Calculated properties

Formula & Symmetry & System & experiment & Theory & Remark & Result \\
\hline
tetragonal xenon(IV) fluoride & I4/m & under 4 GPa & - & r²SCAN+D3(BJ) & - & wavenumber of the lowest-lying optical phonon at the Brillouin zone centre (negative if imaginary) 174.4 cm^-1 \\
rhombohedral Zr$_{5}$C$_{4}$ & R-3m & - & - & MACE-MPA-0 (machine-learned potential) & - & wavenumber of the lowest-lying optical phonon at the Brillouin zone centre (negative if imaginary) 81.06 cm^-1 \\
orthorhombic Ti$_{2}$Mg$_{3}$Al$_{3}$ & Pmmm & - & - & MACE-MPA-0 (machine-learned potential) & - & wavenumber of the lowest-lying optical phonon at the Brillouin zone centre (negative if imaginary) 160.2 cm^-1 \\
orthorhombic Zn$_{6}$Te$_{5}$S & I222 & - & - & MACE-MPA-0 (machine-learned potential) & - & wavenumber of the lowest-lying optical phonon at the Brillouin zone centre (negative if imaginary) 46.32 cm^-1 \\
rhombohedral Fe$_{4}$CoPb$_{2}$ & R-3m & - & - & MACE-MPA-0 (machine-learned potential) & - & wavenumber of the lowest-lying optical phonon at the Brillouin zone centre (negative if imaginary) 51.02 cm^-1 \\
orthorhombic Hf$_{3}$AlAs & Cmcm & - & - & PBEsol & - & wavenumber of the lowest-lying optical phonon at the Brillouin zone centre (negative if imaginary) 51.10 cm^-1 \\
L12 lanthanum tristannide & - & - & - & MACE-MPA-0 (machine-learned potential) & - & wavenumber of the lowest-lying optical phonon at the Brillouin zone centre (negative if imaginary) 33.75 cm^-1 \\
trigonal Hf$_{3}$CoNi$_{2}$Si$_{3}$ & P3m1 & - & - & SevenNet-0 (machine-learned potential) & - & wavenumber of the lowest-lying optical phonon at the Brillouin zone centre (negative if imaginary) 62.36 cm^-1 \\
monoclinic In$_{2}$ScAlO$_{6}$ & C2/m & - & - & SevenNet-0+D3(BJ) (machine-learned potential) & - & wavenumber of the lowest-lying optical phonon at the Brillouin zone centre (negative if imaginary) 28.47 cm^-1 \\
Co3NiS6 & R-3 & - & - & PET-OMat-S (machine-learned potential) & - & wavenumber of the lowest-lying optical phonon at the Brillouin zone centre (negative if imaginary) 122.8 cm^-1 \\
hexagonal titanium(IV) oxide & P6$_{3}$/mmc & under 8 GPa & TiO2 (orthorhombic) at ambient pressure: refractive index = 2.586 (293 K); TiO2 (rutile, P42/mnm) at ambient pressure: electronic permittivity = 7.33 (low temperature), size of the birefringence = 0.28 (single crystal, synthetic) & PBEsol & - & wavenumber of the lowest-lying optical phonon at the Brillouin zone centre (negative if imaginary) -155.4 cm^-1; average high-frequency dielectric constant 3.159; long-wavelength index of refraction (isotropic average) 1.777; Δn (n$_{e}$ − n$_{o}$) 0.007 \\
tetragonal Na$_{2}$SiMoN$_{4}$ & I-4 & - & - & PBEsol & - & wavenumber of the lowest-lying optical phonon at the Brillouin zone centre (negative if imaginary) 121.7 cm^-1; average high-frequency dielectric constant 5.394; long-wavelength index of refraction (isotropic average) 2.322; Δn (n$_{e}$ − n$_{o}$) 0.031 \\
tetragonal Li$_{4}$UO$_{5}$ & I4/m & +0.75% (001) biaxial strain & - & r²SCAN & - & wavenumber of the lowest-lying optical phonon at the Brillouin zone centre (negative if imaginary) 165.7 cm^-1; average high-frequency dielectric constant 3.952; long-wavelength index of refraction (isotropic average) 1.988; Δn (n$_{e}$ − n$_{o}$) 0.062 \\
tetragonal Ir$_{8}$Si & I4/mmm & - & - & MACE-MPA-0 (machine-learned potential) & - & wavenumber of the lowest-lying optical phonon at the Brillouin zone centre (negative if imaginary) 72.26 cm^-1 \\
Ru7Ni3 & P-6m2 & - & - & PET-OMat-S (machine-learned potential) & - & wavenumber of the lowest-lying optical phonon at the Brillouin zone centre (negative if imaginary) 46.68 cm^-1 \\
C2H3AuClN & P21/m & at 2 GPa & - & HSE06+D3(BJ) & - & wavenumber of the lowest-lying optical phonon at the Brillouin zone centre (negative if imaginary) 29.70 cm^-1 \\
BaCdPF & P4/nmm & - & - & r²SCAN & - & wavenumber of the lowest-lying optical phonon at the Brillouin zone centre (negative if imaginary) 57.24 cm^-1 \\
rhombohedral Y$_{3}$Ni$_{3}$Mg$_{2}$N$_{2}$ & R-3m & - & - & PBEsol & - & wavenumber of the lowest-lying optical phonon at the Brillouin zone centre (negative if imaginary) -30.86 cm^-1 \\
hexagonal BaIn$_{2}$ & P6/mmm & - & - & PBEsol & - & wavenumber of the lowest-lying optical phonon at the Brillouin zone centre (negative if imaginary) 26.26 cm^-1 \\
cubic Cr$_{7}$Si & Pm-3 & - & - & HSE06 & - & wavenumber of the lowest-lying optical phonon at the Brillouin zone centre (negative if imaginary) 163.2 cm^-1 \\
monoclinic ordered K$_{1.5}$Na$_{0.5}$AuAs & Pm & - & - & PBEsol & - & wavenumber of the lowest-lying optical phonon at the Brillouin zone centre (negative if imaginary) 44.70 cm^-1 \\
Pb7Se3Te4 & R-3m & R-3m order with 43% unlike pairs & - & MACE-MPA-0 (machine-learned potential) & - & wavenumber of the lowest-lying optical phonon at the Brillouin zone centre (negative if imaginary) 20.89 cm^-1 \\
orthorhombic Ni$_{3}$GeSi$_{2}$ & Pmm2 & - & - & PET-OMat-S (machine-learned potential) & doubtful & wavenumber of the lowest-lying optical phonon at the Brillouin zone centre (negative if imaginary) 75.56 cm^-1 \\
trigonal ordered In$_{0.5}$Al$_{0.5}$P$_{0.5}$Sb$_{0.5}$ & P3m1 & - & - & PBEsol & - & wavenumber of the lowest-lying optical phonon at the Brillouin zone centre (negative if imaginary) 46.59 cm^-1 \\